Simulation summary

PET-OMAD-S+D3(BJ) (machine-learned potential) run on wurtzite gallium antimonide in P63mc finished: volume = 27.5 Å³/atom